Calculated properties

TiN in Fm-3m, cleavage through a sheet of Hf on Ti sites in the (100) plane, 2.79 Hf per nm² or 1 per 4 primitive cells of the plane, neutral cell, cut between atomic planes 2.12 Å apart, with Ti and N outermost on both sides
functional: RPBE on rescaled r2SCAN geometries
remark: not checked against measurements
change in unrelaxed cleavage energy per Hf atom with respect to the pristine crystal: -0.40 eV
rigid-block cohesive strength estimated at the separation of maximum traction in r2SCAN: 25.1 GPa
estimated change in peak cohesive stress (σ_max − σ_max,pure)/σ_max,pure at the r2SCAN peak-traction opening: -6.6 %